Calculated properties

4H-SiC (space group P63mc), S on C's site next to vanadium (V, which isn't a vacancy) on Si's site, 4H polytype, charge 0, spin 3/2, on the quasi-cubic site of C and the quasi-cubic site of Si, about Cs symmetry, nucleus: S with 3 Si at 2.17 Å and 1 V at 2.30 Å, part of the defect, 2.3 Å from the atom with the most spin / HSE (remark: the isotropic part lacks core polarization) / smallest-magnitude principal value of the ³³S hyperfine tensor: -9.02 MHz / ³³S A-tensor eigenvalue with the middle absolute value: -9.10 MHz / ³³S principal hyperfine coupling constant of largest magnitude: -9.57 MHz